Simulation summary

Compound	Case	Theory	Remark	Isotropic ⁷³Ge hyperfine constant [MHz]	⁷³Ge anisotropic hf coupling A_aniso (A∥ = A_iso + 2A_aniso) [MHz]
germanium (Ge)	Cd_Ge center, at the measured lattice, charge -1, spin 1/2, about Cs symmetry, nucleus: Ge with 4 Ge at 2.43 to 2.46 Å, 6.28 Å from the atom with the most spin	DD-PBE0 on HSE06 geometries	probably depends on the cell's size; sensitive to the k-mesh; the isotropic part lacks core polarization	-1.41	-0.90
tetragonal germania	Y_Ge center, charge 0, spin 1/2, about Cs symmetry, nucleus: Ge with 6 O at 1.83 to 1.96 Å, 1.96 Å from the atom with the most spin	DD-PBE0 on HSE06 geometries	the isotropic part lacks core polarization	6.49	0.17